Simulation summary

| compound | symmetry | system | method | remark | result |
|---|---|---|---|---|---|
| cubic scandium(III) oxide | - | hydrogen interstitial migration, path: the lowest for long-range travel, charge -1 | r2SCAN | a rival form or path lies close; not checked against measurements | E<sub>m</sub>(ΔV/V<sub>0</sub> = -1.5%, hydrostatic strain) 1.545 eV; E<sub>m</sub>(ΔV/V<sub>0</sub> = +1.5%, hydrostatic strain) 1.499 eV; migration energy at -2% biaxial strain in the (001) plane for the most favorable orientation 1.419 eV; E<sub>m</sub> under [110] uniaxial stress at -1% strain (most favourable orientation) 1.491 eV; E<sub>m</sub> under [110] uniaxial stress at +1% strain (most favourable orientation) 1.468 eV |
| alpha-quartz germanium oxide | P3<sub>1</sub>21 | titanium interstitial migration, path: the lowest for long-range travel along one line, charge +4 | r2SCAN | a rival form or path lies close; not checked against measurements | E<sub>m</sub>(ΔV/V<sub>0</sub> = -1.5%, hydrostatic strain) 1.138 eV; E<sub>m</sub>(ΔV/V<sub>0</sub> = +1.5%, hydrostatic strain) 1.129 eV; hopping barrier for (001) biaxial strain of -2% 1.119 eV; hopping barrier for (001) biaxial strain of +2% 1.113 eV; E<sub>m</sub> under [100] uniaxial stress at -1% strain (most favourable orientation) 1.132 eV; E<sub>m</sub> under [100] uniaxial stress at +1% strain (most favourable orientation) 1.099 eV |